Calculated properties

tetragonal Mg₄SiGe (space group P4/mmm), neutral vacancy on the Ge sublattice (VGe), 24-atom cell, from the pure elements by PBE → formation energy 2.29 eV
rhombohedral Al₈P₄Sb₃As (space group R3m), neutral vacancy on the Sb sublattice (VSb), 32-atom cell, from the pure elements by PBEsol → formation energy 2.75 eV
trigonal GeIn₃SbSe₇ (space group P3m1), neutral Ge-on-In antisite (GeIn) (site 2 of 3), 36-atom cell, from the pure elements by TPSS (remark: doubtful: it includes the strain energy of another functional's geometry) → formation energy 1.13 eV
tetragonal MgPbO₂ (space group P4/nmm), neutral Pb-on-Mg antisite (PbMg), 32-atom cell, from the pure elements by revPBE (remark: doubtful: it includes the strain energy of another functional's geometry) → formation energy 4.74 eV
rhombohedral Ti₂CO (space group R-3m), neutral C interstitial (Cᵢ), 28-atom cell, from the pure elements by PBE (remark: doubtful: it includes the strain energy of another functional's geometry) → formation energy 4.92 eV
cubic boron monoarsenide, neutral B-on-As antisite (BAs), 54-atom cell, B-rich by optB88-vdW (remark: doubtful: it includes the strain energy of another functional's geometry) → formation energy 1.83 eV
monoclinic Ge₇Si₃ (space group Cm), neutral vacancy on the Ge sublattice (VGe) (site 6 of 7), 30-atom cell, Si-rich by SCAN (remark: doubtful: it includes the strain energy of another functional's geometry) → formation energy 3.20 eV
LuNaSSe (space group I41md), neutral S-on-Se antisite, 32-atom cell, from the pure elements by PBE+D3 (remark: doubtful: it includes the strain energy of another functional's geometry) → formation energy -0.54 eV
rhombohedral ScIn₂GaO₆ (space group R3), neutral vacancy on the In sublattice (VIn) (site 2 of 2), 40-atom cell, from the pure elements by PBEsol → formation energy 7.94 eV
CdInGaO4 (space group Imma), neutral Cd-on-In antisite, 28-atom cell, from the pure elements by PBE → formation energy 2.81 eV
rhombohedral InGa₅N₆ (space group R3), neutral vacancy on the N sublattice (VN) (site 3 of 4), 24-atom cell, from the pure elements by optB88-vdW (remark: doubtful: it includes the strain energy of another functional's geometry) → formation energy 3.14 eV
monoclinic MgPbC₂N₄ (space group C2/m), neutral vacancy on the Mg sublattice (VMg), 32-atom cell, from the pure elements by PBE → formation energy 5.35 eV
monoclinic Li₂GaAlO₄ (space group C2/m), neutral vacancy on the Al sublattice (VAl), 32-atom cell, from the pure elements by PBE (remark: doubtful: it includes the strain energy of another functional's geometry) → formation energy 11.30 eV
rhombohedral Sc₂Ni₂SnTe (space group R3m), neutral Sn-on-Te antisite (SnTe), 24-atom cell, from the pure elements by PBEsol → formation energy 0.75 eV
tetragonal WMoO₆ (space group P4/nmm), neutral W-on-Mo antisite (WMo), 32-atom cell, from the pure elements by r²SCAN (remark: doubtful: it includes the strain energy of another functional's geometry) → formation energy -0.87 eV
trigonal Al₆P₅N (space group P31m), neutral vacancy on the P sublattice (VP) (site 1 of 2), 36-atom cell, from the pure elements by LDA (remark: doubtful: it includes the strain energy of another functional's geometry) → formation energy 3.69 eV